With HSE06, we obtain for rhombohedral Li$_{6}$CrF$_{12}$ in No. 148 a calculated band gap of 1.3 eV.

Calculations on BaAs2Te2Se6 in P-1 with r²SCAN+rVV10 shifted to the HSE06 gap yield a refractive index at long wavelengths of 3.41, an electronic permittivity of 11.7, a refractive index at 589 nm of 4.07, a birefringence at long wavelengths of 1.044, a birefringence at 589 nm of 1.852 and an onset of direct absorption at 1 per μm of 1.40 eV.

With r2SCAN, we obtain for trigonal RbTlMo$_{2}$O$_{8}$ in No. 164 a distance to the next valence band of 0.00 eV.

Calculations on C15H15ClCuN3 in Cmc21 with r²SCAN+rVV10 yield a nearest neighbours (H–C) of 1.08 Å, a nearest neighbours (N–C) of 1.35 Å, a nearest neighbours (N–Cu) of 1.98 Å and a nearest neighbours (Cu–Cl) of 2.43 Å.